{"formula": "WNbVSi6", "sg": "P2", "xc": "GGA-PBE", "density ρ [g/cc]": 6.665, "nearest-neighbor distance averaged over all atoms [Å]": 2.518, "lattice constant a [Å]": 4.671, "length of lattice vector b [Å]": 6.487, "unit-cell edge length c [Å]": 4.689, "conventional-cell β [degrees]": 119.5}
{"formula": "Li7NbO6", "sg": "R3", "xc": "GGA-PBE", "density ρ [g/cc]": 2.994, "nearest-neighbor distance averaged over all atoms [Å]": 1.935, "lattice constant a [Å]": 5.570, "unit-cell edge length c [Å]": 14.70, "⟨d⟩ from the Nb site to its 6 NNs [Å]": 2.023}
{"formula": "AlB4Sb5", "sg": "R3m", "xc": "GGA-PBEsol", "density ρ [g/cc]": 5.691, "nearest-neighbor distance averaged over all atoms [Å]": 2.303, "lattice constant a [Å]": 3.781, "unit-cell edge length c [Å]": 47.99, "average distance from the Sb site to its first coordination shell [Å]": 2.295}
{"formula": "PbAl7", "sg": "R-3m", "xc": "DFT-LDA", "density ρ [g/cc]": 4.527, "nearest-neighbor distance averaged over all atoms [Å]": 2.807, "lattice constant a [Å]": 2.995, "unit-cell edge length c [Å]": 56.09, "⟨d⟩ from the Pb site to its 12 NNs [Å]": 3.150}